Calculated properties

1. hydrogen interstitial close to the amorphous Y$_{2}$O$_{3}$/amorphous SiO$_{2}$ interface, 2.0 Å from interface 1 in a-SiO$_{2}$, bonded to 1 O for q = +1 and to 1 Si for q = -1, E$_{F}$ at the VBM of a-Y$_{2}$O$_{3}$, relative to H$_{2}$ molecules: HISS (remark: one site in one model; includes a wider rearrangement of the stack; the H stays a proton, with its electrons on the stack's own atoms; not checked against measurements) defect formation energy in charge state 0 1.91 eV